Computed values

With HSEsol, we obtain for orthorhombic WO3 in Pbcn, no. 60 a calculated least direct gap of 2.74 eV and a density of 7.17 g/cm³. In the lab, it shows a density of 7.16 g/cm³ (rhombic). In the lab, WO3 (P21/c) shows a smallest direct gap of 3.5 eV (direct optical gap, photoelectrochemical).
Calculations on NaCu3S2 in I-42d, no. 122 with HSE06 yield a calculated least direct gap of 2.13 eV.
Calculations on BeWH4CO4 in P63mc with HSE06 yield a calculated least direct gap of 6.35 eV and a calculated band gap with spin-orbit coupling of 6.27 eV.
Calculations on ordered Mg0.75Zn0.25O in R-3m, no. 166 with HSE06 yield a calculated least direct gap of 5.23 eV, a density of 4.47 g/cm³ and an energy above competing phases of 33 meV/atom.
Calculations on Ag2BeSnS4 in I-4, no. 82 with HSE06 yield a calculated least direct gap of 2.08 eV.
Calculations on MoTe2O7 in Pmn21, no. 31 with HSE06 yield a calculated least direct gap of 4.01 eV and a calculated band gap with spin-orbit coupling of 3.80 eV.
With HSE06, we obtain for K2Na2Nd4Nb2O13 in C2/c, no. 15 (remark: 4f levels left out) a calculated least direct gap of 5.49 eV.
With HSE06, we obtain for spinel Li2MoO4 a calculated least direct gap of 5.50 eV.